Computed values

| crystal | space group | functional | remark | E − E(WC-type) [meV/atom] |
|---|---|---|---|---|
| MoP | Fm-3m | TPSS | doubtful: it includes the strain energy of another functional's geometry | 700.6 |